ScNb3Sn2C2 (space group P3m1) by r2SCAN -> ε_2^inter(0.5 eV) 79, ε_2^inter(0.75 eV) 40, ε_2^inter(1 eV) 30, ε_2^inter(1.25 eV) 28, ε_2^inter(1.5 eV) 20, ε_2^inter(2 eV) 19
LaY3Bi4 (space group Cmmm) by r²SCAN+rVV10 -> ε_2^inter(3 eV) 13, ε_2^inter(5 eV) 8.6
La2BC2 (space group C2/m) by r2SCAN -> ε_2^inter(0.5 eV) 15, ε_2^inter(0.75 eV) 11, ε_2^inter(1 eV) 5.6, ε_2^inter(1.25 eV) 4.5, ε_2^inter(1.5 eV) 4.5, ε_2^inter(2 eV) 4.3
Y2In2Al (space group C2/m) by r2SCAN -> ε_2^inter(3 eV) 15, ε_2^inter(5 eV) 8.5
Zr6Ru5Pd (space group Immm) by r2SCAN -> ε_2^inter(3 eV) 18, ε_2^inter(5 eV) 13
SrRhSi2 (space group Cmcm) by r2SCAN -> ε_2^inter(3 eV) 7.9, ε_2^inter(5 eV) 6.3
MgPd2CuGa2 (space group P-3m1) by r2SCAN -> ε_2^inter(0.5 eV) 39, ε_2^inter(0.75 eV) 24, ε_2^inter(1 eV) 8.4, ε_2^inter(1.25 eV) 4.1, ε_2^inter(1.5 eV) 2.8, ε_2^inter(2 eV) 7.0
TaNbSi (space group Fmmm) by r2SCAN -> ε_2^inter(3 eV) 19, ε_2^inter(5 eV) 9.1
CaNi4Ga8 (space group I4/mmm) by r2SCAN -> ε_2^inter(0.5 eV) 64, ε_2^inter(0.75 eV) 54, ε_2^inter(1 eV) 46, ε_2^inter(1.25 eV) 32, ε_2^inter(1.5 eV) 23, ε_2^inter(2 eV) 16
Sc4RuTe (space group P2_1/m) by r2SCAN -> ε_2^inter(0.5 eV) 60, ε_2^inter(0.75 eV) 40, ε_2^inter(1 eV) 30, ε_2^inter(1.25 eV) 24, ε_2^inter(1.5 eV) 20, ε_2^inter(2 eV) 16
CaLa2AlN (space group P4/mmm) by r²SCAN+rVV10 -> ε_2^inter(3 eV) 8.9, ε_2^inter(5 eV) 8.0
BaAg6Au6 (space group Immm) by r2SCAN -> ε_2^inter(3 eV) 5.0, ε_2^inter(5 eV) 5.2
La2CoPd3Ge4 (space group P4mm) by r2SCAN -> ε_2^inter(3 eV) 9.7, ε_2^inter(5 eV) 7.8
Ca2TaPt3Si4 (space group P-4m2) by r2SCAN -> ε_2^inter(3 eV) 9.3, ε_2^inter(5 eV) 8.2
Sr2PdAl4Si3 (space group P-4m2) by r2SCAN -> ε_2^inter(0.5 eV) 80, ε_2^inter(0.75 eV) 32, ε_2^inter(1 eV) 28, ε_2^inter(1.25 eV) 27, ε_2^inter(1.5 eV) 25, ε_2^inter(2 eV) 18
Pd5GaSe (space group P4/mmm) by r2SCAN -> ε_2^inter(0.5 eV) 46, ε_2^inter(0.75 eV) 37, ε_2^inter(1 eV) 47, ε_2^inter(1.25 eV) 39, ε_2^inter(1.5 eV) 41, ε_2^inter(2 eV) 21